Computed values

orthorhombic Nb2GeSe(1 0 0) slab (Imm2, No. 44), slab thickness = 6.9 Å by DFT-PBE => work function φ 4.35 eV
monoclinic GaAl6As5Sb2 (Cm, No. 8), neutral Cu at an interstitial site, relative to the pure elements, supercell of 42 atoms by DFT-PBEsol => E_f 1.42 eV
monoclinic In3GaSe2S2 (Pm, No. 6) by PBE+D3 (remark: doubtful: it includes the strain energy of another functional's geometry) => alloy formation enthalpy from the Pm parent compounds In3GaSe4 and In3GaS4 6.273 meV per atom
cubic MgO(1 1 0) slab (Fm-3m, No. 225), slab thickness = 6.0 Å by PBEsol+D3(BJ) => valence band maximum below the vacuum level 4.44 eV [measured: MgO (Fm-3m): ionisation energy 6.7 eV (MIES)]
orthorhombic ordered In0.5Al0.5N(0 1 0) slab (Pmc21, No. 26), slab thickness = 5.8 Å by MACE-MPA-0 (machine-learned potential) => surface formation energy 1.38 J/m2
rhombohedral CoPd2Ni (R3m, No. 160) by DFT-PBEsol => lattice parameter along the a axis 2.641 Å, c lattice constant 50.56 Å, density 10.78 g/cm³, nearest-neighbor distance averaged over all atoms 2.543 Å, average distance from Co to its 12 nearest neighbors 2.619 Å
MnP-type CrP(1 0 0) slab (Pnma, No. 62), slab thickness = 10.6 Å by DFT-PBEsol (remark: doubtful) => density of states N(E) averaged over approximately EF ± 0.2 eV 0.949 states/eV per atom
WMo3SeSTe6 (Pm) by SCAN => calculated E_gap 0.81 eV